Relaxed structures from a DFT study of interstitial O near the interface of amorphous HfO2 on amorphous InGaZnO4

They can include metastable forms and reference structures, such as a clean host or a free molecule. Learned potentials proposed many of the starting structures, and made any amorphous part.

A periodic cell (Ga20Hf40In20O161Zn20, charge -2), relaxed in r2SCAN:
261
Lattice="11 0 0 0 11 0 0 0 26.3517" pbc="T T T"
O 7.792 1.021 0.089
O 6.034 8.408 0.153
In 1.71 9.319 0.244
O 4.44 5.685 0.42
O 5.128 0.1 0.478
Ga 0.881 4.309 0.732
O 3.447 8.286 0.658
In 9.489 2.13 0.836
Zn 5.222 2.032 0.972
O 10.468 5.591 0.983
O 0.142 7.999 0.989
O 7.196 5.442 1.636
Zn 6.968 7.513 1.619
O 7.509 9.765 1.621
In 4.86 9.568 1.836
In 9.652 9.553 1.85
In 1.891 1.042 1.928
O 0.737 10.306 1.876
O 0.762 2.836 2.016
O 1.888 5.343 1.988
Zn 7.233 0.603 2.097
In 3.608 6.627 2.127
O 3.664 2.162 2.223
Ga 9.002 5.505 2.206
Ga 0.575 6.743 2.314
O 8.768 7.443 2.344
O 6.573 2.438 2.382
O 9.22 0.89 2.648
O 9.208 3.667 2.648
Zn 6.131 4.258 2.739
O 5.324 7.725 2.8
Zn 2.946 3.797 2.897
O 3.203 10.43 2.864
O 1.908 7.802 3.05
O 4.522 4.897 3.487
O 5.823 10.876 3.455
Ga 1.599 9.583 3.551
Zn 4.218 0.95 3.732
O 10.469 5.947 3.655
Zn 8.107 2.486 3.81
In 0.089 3.872 3.785
O 10.281 9.308 3.929
O 1.22 0.618 4.114
O 7.647 5.95 4.546
In 9.114 7.58 4.511
In 10.181 0.391 4.572
O 1.989 3.965 4.605
In 5.762 7.115 4.736
Ga 6.833 10.339 4.861
O 3.639 6.799 4.989
O 7.254 8.602 5.014
O 6.833 3.175 5.144
O 10.207 2.643 5.2
O 8.177 0.618 5.256
O 3.735 1.721 5.435
O 2.023 9.395 5.431
In 3.631 4.778 5.563
Ga 7.259 4.773 5.9
In 2.006 0.611 6.087
Zn 5.436 2.126 6.092
Ga 2.977 7.998 6.155
O 5.626 5.557 6.34
O 5.978 0.06 6.36
O 9.901 7.52 6.482
O 10.95 10.751 6.504
Zn 0.368 8.807 6.746
O 4.729 8.452 6.752
Ga 10.637 3.058 6.937
Ga 7.741 0.967 7.082
O 0.067 4.769 7.448
O 8.328 4.895 7.414
O 1.801 7.444 7.444
Ga 4.866 10.125 7.491
O 0.997 1.927 7.617
O 3.26 4.486 7.601
Ga 9.751 6.101 7.592
Zn 5.565 6.946 7.721
O 3.126 10.708 7.705
O 6.458 2.209 7.755
O 9.193 2.169 7.766
Zn 1.734 5.616 8.107
O 8.454 10.605 8.111
In 10.402 0.402 8.448
O 7.202 7.264 8.69
O 0.58 9.544 8.848
In 7.807 3.451 8.933
O 5.731 10.387 9.073
Zn 2.037 2.284 9.157
Ga 4.207 4.525 9.264
O 4.521 6.429 9.264
O 10.256 6.68 9.335
In 7.561 9.182 9.274
Ga 2.363 9.986 9.254
Zn 5.525 1.382 9.452
O 3.945 2.667 9.553
O 6.109 4.462 10.009
O 3.633 8.891 9.992
O 2.404 5.396 10.121
Ga 10.897 8.335 10.079
O 2.161 0.462 10.284
O 7.198 1.948 10.313
O 10.112 0.933 10.421
Ga 3.159 7.132 10.543
O 9.039 3.959 10.589
In 6.341 6.577 10.558
O 9.274 9.035 10.62
Ga 9.643 5.684 10.782
O 1.36 2.762 10.94
O 1.394 7.9 11.078
O 6.486 8.755 11.096
Ga 4.923 9.837 11.079
O 5.068 0.664 11.31
In 8.343 0.632 11.389
Zn 0.67 0.598 11.569
In 3.399 1.833 11.566
Ga 1.721 4.41 11.649
O 8.196 6.428 11.619
Zn 6.783 3.313 11.721
O 0.015 5.217 11.906
O 4.553 6.733 11.88
O 3.516 3.91 12.139
In 9.898 3.221 12.447
In 8.604 8.437 12.575
O 0.278 9.936 12.563
O 4.228 9.403 12.756
O 7.972 2.155 12.909
Ga 4.486 5.213 12.89
Ga 1.071 8.319 12.969
O 6.208 4.516 13.132
O 8.084 10.485 13.05
O 10.818 1.548 13.189
O 2.655 0.997 13.308
O 2.025 6.679 13.443
O 10.406 7.475 13.376
Zn 5.523 8.24 13.456
O 1.201 3.91 13.575
Zn 7.781 5.77 13.709
O 7.217 7.6 13.829
O 9.414 4.594 13.978
Zn 10.337 10.724 13.989
Hf 0.243 5.71 14.141
Zn 3.322 10.317 14.152
Hf 1.473 2.119 14.471
Hf 7.481 0.963 14.658
O 4.284 5.513 14.714
O 1.875 8.856 14.719
O 5.708 2.261 15.079
Hf 3.008 7.13 15.261
O 4.722 8.22 15.291
Hf 5.691 4.235 15.419
O 9.041 10.894 15.414
O 0.728 0.329 15.518
O 7.373 5.186 15.654
O 6.145 10.829 15.723
O 8.48 2.348 15.755
O 2.936 2.642 15.816
O 1.672 5.636 15.831
O 0.122 2.816 15.896
O 10.226 6.006 15.916
O 3.41 10.751 16.035
Hf 9.222 4.261 16.206
Hf 4.573 1.275 16.539
Hf 10.073 1.173 16.629
Hf 1.326 9.728 16.711
Hf 5.864 9.029 16.757
O 7.55 8.066 16.868
O 2.433 7.847 17.111
O 10.842 8.248 17.086
O 5.41 4.276 17.343
Hf 1.812 3.376 17.452
Hf 0.629 6.409 17.469
O 10.9 4.313 17.669
O 10.519 10.576 17.81
O 8.32 4.583 17.95
O 5.127 7.385 17.873
O 5.896 1.474 18.047
Hf 9.066 8.757 18.086
Hf 6.772 6.088 18.162
O 9.344 1.922 18.349
O 3.509 2.301 18.251
O 2.303 10.257 18.309
O 1.062 1.932 18.508
O 2.135 5.153 18.549
O 5.131 9.908 18.495
O 7.98 10.385 18.548
Hf 3.566 8.481 18.994
O 8.161 7.18 19.149
Hf 5.263 3.219 19.195
Hf 9.842 3.725 19.326
O 10.608 6.133 19.305
Hf 2.581 0.841 19.645
O 1.678 7.758 19.634
Hf 9.675 0.339 19.706
O 5.902 5.284 19.714
Hf 6.318 0.225 19.756
O 10.011 8.947 19.903
O 6.885 2.561 20.209
O 4.595 1.286 20.361
Hf 1.396 5.767 20.385
O 0.626 0.191 20.495
O 8.659 4.772 20.511
O 4.271 7.557 20.599
O 3.034 9.922 20.57
O 0.449 4.008 20.686
O 9.755 2.133 20.782
O 4.203 3.849 20.814
O 8.065 0.134 20.929
Hf 9.286 6.686 20.898
Hf 0.812 9.155 21.008
O 2.304 2.014 21.335
O 5.969 9.898 21.412
Hf 4.688 5.765 21.652
O 0.178 7.045 21.723
Hf 7.519 3.657 21.795
O 7.873 7.808 21.78
Hf 0.426 2.184 21.889
O 2.533 5.908 22.008
Hf 4.167 9.239 22.247
Hf 4.134 2.352 22.331
O 6.552 5.329 22.343
O 10.141 9.86 22.288
Hf 7.886 9.721 22.412
O 2.077 8.696 22.551
O 4.029 0.241 22.826
O 9.034 5.574 22.817
O 6.154 2.466 22.887
O 4.82 7.38 23.059
O 4.168 4.309 23.245
O 8.687 2.911 23.274
O 0.638 0.764 23.436
O 0.416 3.357 23.516
Hf 1.562 6.971 23.47
Hf 7.51 6.832 23.64
O 8.431 0.036 24.023
O 9.264 8.168 23.975
O 6.84 8.823 24.073
O 3.231 2.119 24.272
Hf 10.339 10.286 24.286
Hf 9.72 4.396 24.376
O 3.894 9.304 24.515
O 6.052 0.371 24.598
Hf 7.293 1.98 24.575
O 0.153 5.988 24.597
O 2.958 6.339 24.76
O 0.696 8.703 24.843
Hf 4.074 0.26 24.866
O 6.027 6.01 24.866
Hf 1.164 2.001 25.001
Hf 3.948 4.374 25.21
Hf 4.638 7.475 25.228
O 8.567 6.046 25.336
Hf 10.066 7.387 25.635
O 5.563 3.12 25.734
O 8.271 3.48 25.683
O 10.711 0.767 25.828
Hf 7.204 10.04 25.803
O 10.76 3.317 25.937
O 2.262 3.638 26.033
O 2.342 0.423 26.142
O 9.244 9.405 26.091
Zn 6.887 4.831 26.164

A periodic cell (Ga20Hf40In20O161Zn20, charge -2), relaxed in r2SCAN:
261
Lattice="11 0 0 0 11 0 0 0 26.3517" pbc="T T T"
O 7.83 1.01 0.049
O 2.751 1.202 0.123
O 6.064 8.375 0.088
In 1.682 9.295 0.154
O 4.383 5.724 0.422
O 5.183 0.031 0.473
O 3.428 8.315 0.637
Ga 0.862 4.361 0.69
In 9.481 2.148 0.833
Zn 4.939 1.974 0.937
O 10.374 5.601 0.932
O 0.191 7.995 1.12
O 7.637 9.77 1.522
O 7.163 5.431 1.609
Zn 6.987 7.514 1.553
In 9.724 9.642 1.798
O 0.841 10.314 1.845
In 4.82 9.577 1.853
Zn 7.174 0.6 1.983
In 1.926 1.126 2.038
O 1.848 5.424 1.956
O 0.835 2.96 2.061
In 3.614 6.648 2.135
Ga 8.951 5.507 2.243
O 6.558 2.432 2.29
O 8.765 7.432 2.313
O 3.721 2.247 2.469
Ga 0.631 6.791 2.465
O 9.212 0.906 2.648
Zn 6.013 4.206 2.615
O 9.203 3.679 2.652
O 5.349 7.75 2.759
Zn 2.874 3.878 2.926
O 3.252 10.462 2.955
O 1.986 7.83 3.141
O 5.881 10.867 3.432
O 4.524 4.981 3.473
Ga 1.64 9.621 3.568
Zn 8.02 2.473 3.72
O 10.464 5.964 3.669
Zn 4.294 0.951 3.825
In 0.062 3.884 3.816
O 10.295 9.328 3.89
O 1.209 0.632 4.125
O 7.685 5.936 4.511
In 9.107 7.62 4.489
In 10.165 0.413 4.576
O 1.957 4.082 4.645
In 5.779 7.067 4.676
Ga 6.841 10.329 4.871
O 3.675 6.826 5.029
O 7.239 8.582 5.012
O 6.839 3.145 5.142
O 10.231 2.639 5.227
O 8.179 0.596 5.273
O 3.716 1.743 5.5
O 2.026 9.424 5.463
In 3.643 4.801 5.581
Ga 7.284 4.755 5.862
In 1.993 0.622 6.114
Zn 5.423 2.15 6.122
Ga 2.994 8.028 6.18
O 5.655 5.546 6.321
O 5.966 0.067 6.354
O 9.903 7.536 6.462
O 10.939 10.763 6.505
Zn 0.372 8.819 6.747
O 4.726 8.476 6.801
Ga 10.637 3.072 6.959
Ga 7.736 0.98 7.081
O 8.334 4.902 7.39
O 1.799 7.457 7.45
O 0.064 4.785 7.462
Ga 4.861 10.151 7.511
O 0.987 1.933 7.646
O 3.265 4.495 7.61
Ga 9.747 6.119 7.577
Zn 5.576 6.945 7.697
O 3.123 10.736 7.736
O 6.455 2.217 7.763
O 9.185 2.18 7.772
Zn 1.735 5.628 8.102
O 8.443 10.619 8.119
In 10.391 0.414 8.45
O 7.205 7.266 8.684
In 7.8 3.471 8.923
O 0.578 9.566 8.853
O 5.731 10.412 9.091
Zn 2.036 2.286 9.176
O 4.519 6.445 9.25
Ga 4.203 4.538 9.27
O 10.242 6.702 9.324
In 7.551 9.187 9.266
Ga 2.36 9.999 9.274
Zn 5.513 1.4 9.464
O 3.938 2.68 9.575
O 6.1 4.475 10.005
O 3.634 8.908 10.008
O 2.405 5.404 10.122
Ga 10.887 8.35 10.072
O 2.163 0.471 10.312
O 7.189 1.97 10.305
O 10.098 0.951 10.425
In 6.329 6.589 10.548
Ga 3.157 7.144 10.533
O 9.045 3.975 10.567
O 9.264 9.049 10.615
Ga 9.636 5.701 10.769
O 1.34 2.769 10.953
O 1.387 7.912 11.064
O 6.483 8.759 11.095
Ga 4.926 9.851 11.092
O 5.072 0.68 11.335
In 8.32 0.639 11.37
Zn 0.654 0.613 11.57
In 3.395 1.841 11.589
Ga 1.709 4.421 11.646
O 8.184 6.432 11.613
Zn 6.756 3.318 11.714
O 0.008 5.234 11.895
O 4.543 6.745 11.871
O 3.494 3.917 12.155
In 9.884 3.222 12.421
In 8.578 8.443 12.559
O 0.272 9.946 12.556
O 4.231 9.417 12.772
O 7.95 2.161 12.893
Ga 4.463 5.234 12.886
Ga 1.061 8.326 12.954
O 8.036 10.489 13.024
O 6.183 4.522 13.12
O 10.787 1.551 13.192
O 2.642 1.008 13.33
O 2.018 6.692 13.427
O 10.39 7.489 13.355
Zn 5.519 8.257 13.482
O 1.17 3.915 13.578
Zn 7.76 5.771 13.691
O 7.211 7.604 13.835
O 9.397 4.593 13.957
Zn 10.31 10.715 13.974
Hf 0.224 5.726 14.119
Zn 3.295 10.318 14.156
Hf 1.435 2.125 14.47
Hf 7.427 0.959 14.622
O 4.264 5.523 14.711
O 1.853 8.861 14.719
O 5.655 2.249 15.046
Hf 2.989 7.144 15.26
O 4.71 8.225 15.31
Hf 5.665 4.225 15.394
O 8.987 10.881 15.378
O 0.685 0.321 15.512
O 7.346 5.177 15.63
O 8.428 2.348 15.718
O 6.103 10.821 15.712
O 2.883 2.637 15.834
O 1.64 5.666 15.799
O 0.079 2.797 15.907
O 10.188 6.018 15.887
O 3.361 10.74 16.048
Hf 9.193 4.261 16.172
Hf 4.528 1.269 16.523
Hf 10.009 1.158 16.581
Hf 1.311 9.739 16.723
Hf 5.854 9.032 16.778
O 7.536 8.057 16.919
O 2.401 7.859 17.118
O 10.803 8.267 17.108
O 5.375 4.237 17.316
Hf 0.589 6.417 17.432
Hf 1.771 3.358 17.48
O 10.883 4.343 17.628
O 10.498 10.602 17.813
O 8.301 4.618 17.922
O 5.095 7.383 17.877
O 5.845 1.44 18.026
Hf 6.749 6.102 18.16
Hf 9.052 8.752 18.159
O 9.321 1.972 18.291
O 3.462 2.275 18.256
O 2.276 10.27 18.334
O 2.113 5.161 18.52
O 5.13 9.889 18.526
O 1.011 1.971 18.616
O 7.972 10.4 18.564
Hf 3.554 8.497 19.016
Hf 5.218 3.184 19.151
O 8.096 7.189 19.207
Hf 9.822 3.773 19.28
O 10.573 6.178 19.269
Hf 9.703 0.418 19.661
Hf 2.539 0.831 19.701
O 5.838 5.264 19.675
O 1.66 7.789 19.663
Hf 6.331 0.227 19.777
O 9.982 8.958 19.98
O 6.847 2.462 20.151
O 4.551 1.242 20.356
Hf 1.398 5.804 20.355
O 8.611 4.764 20.494
O 0.551 0.134 20.569
O 0.402 4.094 20.645
O 4.264 7.566 20.625
O 3.004 9.911 20.612
O 9.711 2.219 20.74
O 4.163 3.802 20.764
O 8.144 0.164 20.936
Hf 9.264 6.656 20.908
Hf 0.811 9.118 21.068
O 2.243 2.006 21.372
O 6.017 9.916 21.444
Hf 4.672 5.694 21.588
Hf 7.549 3.51 21.729
O 0.16 7.004 21.731
Hf 0.368 2.364 21.916
O 7.967 7.826 21.865
O 2.548 5.903 21.96
O 6.533 5.178 22.248
Hf 4.122 2.304 22.311
Hf 4.212 9.216 22.27
Hf 7.992 9.782 22.431
O 2.099 8.622 22.6
O 10.144 9.575 22.588
O 4.009 0.207 22.834
O 6.168 2.398 22.848
O 8.977 5.606 22.831
O 5.131 7.337 23.036
O 8.728 2.861 23.221
O 4.175 4.284 23.179
O 0.307 1.043 23.439
O 0.437 3.575 23.475
Hf 7.263 6.694 23.532
Hf 1.483 6.905 23.477
O 8.512 0.087 24.044
O 7.267 8.731 24.099
O 3.201 2.128 24.177
Hf 9.721 4.375 24.332
O 4.107 9.223 24.446
Hf 10.615 10.381 24.42
Hf 7.323 1.888 24.531
O 6.033 0.303 24.574
O 0.086 5.93 24.669
O 2.971 6.364 24.67
O 0.511 8.39 24.819
Hf 3.937 0.213 24.892
O 5.896 5.813 24.854
O 1.759 10.643 24.877
Hf 1.272 1.965 25.097
Hf 3.982 4.365 25.147
O 8.466 6.297 25.235
Hf 4.62 7.415 25.277
O 8.242 3.51 25.6
O 5.493 3.08 25.768
Hf 7.245 10.016 25.753
O 10.753 3.299 25.932
O 2.214 3.815 25.912
Hf 10.112 7.233 25.877
O 9.327 9.251 25.905
O 10.767 0.776 26.064
Zn 6.849 4.744 26.174

A periodic cell (Ga20Hf40In20O161Zn20, charge -1, net moment 1 μB), relaxed in r2SCAN:
261
Lattice="11 0 0 0 11 0 0 0 26.3517" pbc="T T T"
O 7.822 1.01 0.064
O 2.572 1.129 0.061
O 6.069 8.375 0.103
In 1.683 9.191 0.231
O 4.413 5.686 0.419
O 5.12 0.062 0.45
O 3.463 8.272 0.637
Ga 0.879 4.359 0.699
In 9.479 2.167 0.838
O 10.371 5.586 0.923
Zn 5.132 1.996 0.983
O 0.178 7.949 1.138
O 7.62 9.764 1.536
Zn 6.988 7.519 1.591
O 7.176 5.432 1.657
In 4.831 9.576 1.832
In 9.707 9.6 1.828
O 0.805 10.294 1.829
Zn 7.245 0.594 2.036
O 0.815 2.941 2.047
O 1.864 5.407 1.962
In 1.871 1.102 2.054
In 3.654 6.61 2.146
O 3.704 2.205 2.343
O 6.604 2.431 2.319
Ga 8.974 5.508 2.253
O 8.778 7.444 2.328
Ga 0.653 6.767 2.49
O 9.251 0.873 2.632
O 9.208 3.668 2.665
Zn 6.105 4.212 2.765
O 5.354 7.757 2.781
Zn 2.91 3.835 2.912
O 3.226 10.451 2.909
O 2.002 7.832 3.114
O 5.864 10.873 3.407
O 4.514 4.938 3.475
Ga 1.627 9.607 3.576
O 10.468 5.948 3.673
Zn 4.264 0.947 3.774
Zn 8.077 2.464 3.797
In 0.077 3.869 3.819
O 10.323 9.314 3.909
O 1.204 0.628 4.12
O 7.668 5.975 4.529
In 9.113 7.619 4.51
In 10.166 0.396 4.59
O 1.977 4.047 4.621
In 5.777 7.144 4.73
Ga 6.832 10.366 4.855
O 3.665 6.833 4.998
O 7.267 8.633 5.005
O 6.778 3.221 5.082
O 8.16 0.664 5.238
O 10.21 2.636 5.221
O 3.716 1.729 5.451
O 2.031 9.427 5.456
In 3.641 4.817 5.573
Ga 7.263 4.791 5.877
In 1.999 0.623 6.113
Zn 5.411 2.166 6.099
Ga 2.992 8.025 6.167
O 5.964 0.087 6.34
O 5.64 5.585 6.327
O 9.908 7.534 6.472
O 10.941 10.761 6.502
O 4.744 8.48 6.756
Zn 0.376 8.816 6.766
Ga 10.628 3.07 6.958
Ga 7.727 0.988 7.082
O 0.064 4.784 7.448
O 8.332 4.901 7.389
O 1.808 7.454 7.441
Ga 4.866 10.153 7.493
O 0.985 1.933 7.633
O 3.267 4.498 7.599
Ga 9.747 6.115 7.584
O 6.451 2.242 7.733
Zn 5.564 6.961 7.72
O 3.126 10.728 7.724
O 9.179 2.179 7.771
Zn 1.733 5.624 8.106
O 8.444 10.608 8.08
In 10.385 0.409 8.449
O 7.202 7.271 8.687
O 0.578 9.56 8.844
In 7.792 3.477 8.925
O 5.737 10.419 9.067
Zn 2.025 2.287 9.174
Ga 4.197 4.539 9.269
O 4.51 6.447 9.256
O 10.245 6.697 9.326
In 7.552 9.195 9.262
Ga 2.361 10 9.27
Zn 5.501 1.401 9.453
O 3.931 2.679 9.564
O 6.093 4.48 10.006
O 3.636 8.909 10.002
O 2.397 5.403 10.117
Ga 10.886 8.35 10.073
O 2.152 0.473 10.301
O 7.177 1.969 10.291
O 10.088 0.947 10.419
Ga 3.151 7.146 10.537
O 9.032 3.977 10.571
In 6.325 6.595 10.555
O 9.262 9.051 10.607
Ga 9.63 5.702 10.774
O 1.335 2.767 10.951
O 1.387 7.916 11.064
O 6.479 8.769 11.089
Ga 4.918 9.849 11.098
O 5.062 0.677 11.321
In 8.308 0.646 11.368
Zn 0.646 0.615 11.566
In 3.388 1.841 11.584
Ga 1.704 4.42 11.644
O 8.18 6.438 11.614
Zn 6.751 3.327 11.709
O 0.001 5.231 11.898
O 4.539 6.749 11.873
O 3.492 3.92 12.146
In 9.873 3.227 12.427
In 8.576 8.448 12.556
O 0.268 9.948 12.555
O 4.224 9.417 12.775
O 7.938 2.167 12.888
Ga 4.459 5.234 12.885
Ga 1.056 8.329 12.957
O 8.039 10.495 13.024
O 6.182 4.529 13.124
O 10.78 1.554 13.191
O 2.637 1.009 13.326
O 2.013 6.695 13.43
O 10.386 7.489 13.353
Zn 5.515 8.259 13.483
O 1.169 3.917 13.579
Zn 7.758 5.781 13.696
O 7.209 7.614 13.836
O 9.39 4.598 13.963
Zn 10.296 10.718 13.968
Hf 0.22 5.728 14.119
Zn 3.286 10.319 14.156
Hf 1.43 2.126 14.466
Hf 7.423 0.964 14.621
O 4.258 5.522 14.711
O 1.847 8.861 14.724
O 5.654 2.253 15.046
Hf 2.985 7.142 15.259
O 4.705 8.223 15.31
Hf 5.665 4.23 15.39
O 8.979 10.883 15.38
O 0.677 0.321 15.513
O 7.342 5.19 15.644
O 8.427 2.353 15.717
O 6.097 10.826 15.712
O 2.88 2.632 15.832
O 1.64 5.663 15.806
O 0.081 2.798 15.911
O 10.189 6.021 15.891
O 3.357 10.738 16.052
Hf 9.191 4.266 16.174
Hf 4.526 1.27 16.517
Hf 10.004 1.161 16.578
Hf 1.305 9.738 16.717
Hf 5.842 9.037 16.773
O 7.526 8.064 16.919
O 2.396 7.857 17.122
O 10.8 8.267 17.115
O 5.374 4.247 17.315
Hf 0.592 6.417 17.433
Hf 1.769 3.36 17.475
O 10.884 4.346 17.628
O 10.486 10.606 17.817
O 8.304 4.621 17.931
O 5.089 7.391 17.883
O 5.845 1.447 18.024
Hf 6.747 6.107 18.147
Hf 9.047 8.757 18.149
O 9.326 1.982 18.296
O 3.464 2.275 18.251
O 2.262 10.266 18.337
O 2.113 5.157 18.529
O 5.118 9.899 18.526
O 1.015 1.982 18.631
O 7.968 10.408 18.569
Hf 3.545 8.498 19.01
Hf 5.216 3.192 19.142
O 8.107 7.186 19.195
Hf 9.824 3.788 19.282
O 10.581 6.155 19.285
Hf 9.679 0.425 19.653
Hf 2.543 0.835 19.686
O 5.836 5.275 19.672
O 1.659 7.784 19.675
Hf 6.321 0.233 19.766
O 9.983 8.945 19.977
O 6.841 2.464 20.149
O 4.549 1.247 20.354
Hf 1.4 5.793 20.362
O 8.614 4.77 20.506
O 0.524 0.158 20.582
O 4.263 7.579 20.631
O 2.991 9.916 20.615
O 0.41 4.075 20.672
O 9.676 2.23 20.756
O 4.157 3.81 20.758
O 8.132 0.164 20.944
Hf 9.269 6.667 20.899
Hf 0.804 9.126 21.062
O 2.251 2.002 21.365
O 6.012 9.908 21.441
Hf 4.684 5.697 21.575
Hf 7.563 3.49 21.723
O 0.165 7.011 21.738
Hf 0.367 2.312 21.879
O 7.947 7.818 21.853
O 2.554 5.92 21.969
O 6.54 5.161 22.242
Hf 4.122 2.316 22.299
Hf 4.217 9.211 22.253
Hf 7.966 9.769 22.422
O 2.087 8.66 22.621
O 10.118 9.558 22.581
O 4.028 0.214 22.826
O 8.986 5.609 22.836
O 6.163 2.395 22.851
O 5.141 7.325 23.032
O 4.177 4.292 23.176
O 8.703 2.861 23.268
O 0.408 0.943 23.404
O 0.414 3.489 23.492
Hf 7.267 6.679 23.518
Hf 1.5 6.927 23.469
O 8.537 0.056 24.059
O 7.283 8.708 24.111
O 3.218 2.134 24.19
Hf 9.7 4.385 24.345
O 4.148 9.228 24.429
Hf 10.518 10.394 24.413
O 6.086 0.276 24.557
Hf 7.281 1.935 24.568
O 0.096 5.943 24.648
O 2.977 6.369 24.681
O 0.522 8.444 24.843
Hf 4.014 0.227 24.865
O 5.908 5.801 24.851
Hf 1.21 2.039 25.017
Hf 4.004 4.35 25.143
O 1.92 10.65 25.069
O 8.476 6.272 25.241
Hf 4.636 7.411 25.264
O 8.245 3.529 25.647
O 5.535 3.029 25.718
Hf 7.266 9.999 25.76
O 10.754 3.33 25.935
O 2.23 3.799 25.917
Hf 10.118 7.221 25.874
O 9.318 9.234 25.936
O 10.739 0.817 25.966
Zn 6.867 4.798 26.21
